Calculated properties

Calculations on C6H6MnN4S2 (P21/c) with r2SCAN+rVV10 yield a layer height h from lowest to highest nucleus of 9.85 angstrom, a d_interlayer (bulk) of 8.14 angstrom and a shortest interatomic distance between layers of 2.70 angstrom.

Calculations on PtSeS (R-3m) with r2SCAN+rVV10 yield a layer height h from lowest to highest nucleus of 2.58 angstrom, a relaxation strain of the exfoliated layer of -0.5 %, a d_interlayer (bulk) of 5.53 angstrom and a shortest interatomic distance between layers of 3.63 angstrom.

Calculations on Ti2Se3S (Pm) with r2SCAN+rVV10 yield a layer height h from lowest to highest nucleus of 3.09 angstrom, a relaxation strain of the exfoliated layer of 0.0 %, a d_interlayer (bulk) of 6.03 angstrom and a shortest interatomic distance between layers of 3.58 angstrom.

Calculations on NaPH2Se2 (C2/m) with r2SCAN+rVV10 yield a layer height h from lowest to highest nucleus of 4.66 angstrom, a d_interlayer (bulk) of 6.42 angstrom and a shortest interatomic distance between layers of 2.40 angstrom.

Calculations on Ba(O2)F3 (P-1) with r2SCAN+rVV10 yield a layer height h from lowest to highest nucleus of 6.62 angstrom, a d_interlayer (bulk) of 7.63 angstrom and a shortest interatomic distance between layers of 2.86 angstrom.

With r2SCAN+rVV10, we obtain for CaYNi2 (R3m) a layer height h from lowest to highest nucleus of 3.48 angstrom, a relaxation strain of the exfoliated layer of 1.4 %, a d_interlayer (bulk) of 7.02 angstrom and a shortest interatomic distance between layers of 4.06 angstrom.

Calculations on AgInP2Se6 (P-31c) with r2SCAN+rVV10 yield a layer height h from lowest to highest nucleus of 3.53 angstrom, a relaxation strain of the exfoliated layer of 0.0 %, a d_interlayer (bulk) of 6.71 angstrom and a shortest interatomic distance between layers of 3.83 angstrom.

Calculations on Sr3CaBr8 (R-3m) with r2SCAN+rVV10 yield a layer height h from lowest to highest nucleus of 3.21 angstrom, a relaxation strain of the exfoliated layer of -1.4 %, a d_interlayer (bulk) of 5.96 angstrom and a shortest interatomic distance between layers of 3.84 angstrom.

Calculations on CuRh2F11 (Iba2) with r2SCAN+rVV10 yield a layer height h from lowest to highest nucleus of 5.22 angstrom, a d_interlayer (bulk) of 5.48 angstrom and a shortest interatomic distance between layers of 2.62 angstrom.

With r2SCAN+rVV10, we obtain for CdGaCl4 (P-1) a layer height h from lowest to highest nucleus of 5.95 angstrom, a d_interlayer (bulk) of 8.99 angstrom and a shortest interatomic distance between layers of 3.69 angstrom.

With r2SCAN+rVV10, we obtain for NiZrSnSe3 (Cmcm) a layer height h from lowest to highest nucleus of 5.57 angstrom, a d_interlayer (bulk) of 6.99 angstrom and a shortest interatomic distance between layers of 3.70 angstrom.

With r2SCAN+rVV10, we obtain for Fe2Te (P-3m1) a layer height h from lowest to highest nucleus of 4.40 angstrom, a relaxation strain of the exfoliated layer of 0.2 %, a d_interlayer (bulk) of 7.52 angstrom and a shortest interatomic distance between layers of 3.94 angstrom.

With r2SCAN+rVV10, we obtain for TaHSeS (R3m) a layer height h from lowest to highest nucleus of 3.37 angstrom, a relaxation strain of the exfoliated layer of 0.0 %, a d_interlayer (bulk) of 6.53 angstrom and a shortest interatomic distance between layers of 3.71 angstrom.

Calculations on BS (R3m) with r2SCAN+rVV10 yield a layer height h from lowest to highest nucleus of 3.42 angstrom, a relaxation strain of the exfoliated layer of 0.0 %, a d_interlayer (bulk) of 6.90 angstrom and a shortest interatomic distance between layers of 3.90 angstrom.

With r2SCAN+rVV10, we obtain for CdGe2Br6 (C2/m) a layer height h from lowest to highest nucleus of 3.25 angstrom, a relaxation strain of the exfoliated layer of 0.0 %, a d_interlayer (bulk) of 6.31 angstrom and a shortest interatomic distance between layers of 3.85 angstrom.

Calculations on GeSb3 (R-3m) with r2SCAN+rVV10 yield a layer height h from lowest to highest nucleus of 1.69 angstrom, a relaxation strain of the exfoliated layer of -1.6 %, a d_interlayer (bulk) of 3.84 angstrom and a shortest interatomic distance between layers of 3.33 angstrom.

Calculations on GdHBr2 (P63/mmc) with r2SCAN+rVV10 yield a layer height h from lowest to highest nucleus of 3.84 angstrom, a relaxation strain of the exfoliated layer of 0.0 %, a d_interlayer (bulk) of 6.99 angstrom and a shortest interatomic distance between layers of 3.86 angstrom.

With r2SCAN+rVV10, we obtain for NbF4 (I4/mmm) a layer height h from lowest to highest nucleus of 3.72 angstrom, a relaxation strain of the exfoliated layer of 0.5 %, a d_interlayer (bulk) of 3.91 angstrom and a shortest interatomic distance between layers of 2.89 angstrom.

With r2SCAN+rVV10, we obtain for Zr3IBr7 (P3m1) a layer height h from lowest to highest nucleus of 4.00 angstrom, a relaxation strain of the exfoliated layer of 0.0 %, a d_interlayer (bulk) of 6.91 angstrom and a shortest interatomic distance between layers of 3.69 angstrom.

With r2SCAN+rVV10, we obtain for PdS2 (Pbca) a layer height h from lowest to highest nucleus of 1.29 angstrom, a d_interlayer (bulk) of 3.76 angstrom and a shortest interatomic distance between layers of 3.25 angstrom.

Calculations on GaSiPS (P3m1) with r2SCAN+rVV10 yield a layer height h from lowest to highest nucleus of 4.45 angstrom, a relaxation strain of the exfoliated layer of 0.0 %, a d_interlayer (bulk) of 7.76 angstrom and a shortest interatomic distance between layers of 3.89 angstrom.

Calculations on Y8C3O (R-3m) with r2SCAN+rVV10 yield a layer height h from lowest to highest nucleus of 2.78 angstrom, a relaxation strain of the exfoliated layer of -1.2 %, a d_interlayer (bulk) of 5.98 angstrom and a shortest interatomic distance between layers of 3.85 angstrom.

With r2SCAN+rVV10, we obtain for Ce2SiI2 (P-3m1) a layer height h from lowest to highest nucleus of 7.42 angstrom, a relaxation strain of the exfoliated layer of 0.0 %, a d_interlayer (bulk) of 10.83 angstrom and a shortest interatomic distance between layers of 4.26 angstrom.

Calculations on Ta3NbS8 (R-3m) with r2SCAN+rVV10 yield a layer height h from lowest to highest nucleus of 3.04 angstrom, a relaxation strain of the exfoliated layer of 0.2 %, a d_interlayer (bulk) of 6.09 angstrom and a shortest interatomic distance between layers of 3.60 angstrom.